DFT results

DFT-r2SCAN run on Ge2Se3 (space group P21/c) finished: calculated smallest direct band-gap energy E_g,dir = 1.43 eV
DFT-HSE06 run on melilite-type Ba₂CuGe₂O₇ finished: calculated smallest direct band-gap energy E_g,dir = 3.98 eV